Calculated properties

| compound | method | remark | result |
|---|---|---|---|
| rhombohedral RbHoSe2(0001)/rhombohedral Al2O3(0001) interface, fit 2 | r2SCAN+rVV10 | - | work of separation 0.435 J m-2; closest atomic contact across the interface 2.72 Å; interfacial dipole energy -1.29 eV |
| rock-salt KF(100)/cubic SrO(100) interface, fit 2 | r2SCAN+rVV10 with HSE06 band edges | - | valence band offset (KF relative to SrO) -3.46 eV; conduction band offset (KF relative to SrO) 0.169 eV |
| rhombohedral PdCoO2(0001)/monoclinic B4C(010) interface | r2SCAN+rVV10 | - | closest atomic contact across the interface 1.40 Å; interfacial dipole energy 3.23 eV |
| trigonal Ti3O(10-10)/cubic BaTe(100) interface | r2SCAN+rVV10 with HSE06 band edges | this method failed a lab check: a barrier's change between two metals on one substrate | electron injection barrier 0.238 eV; hole injection barrier 1.81 eV |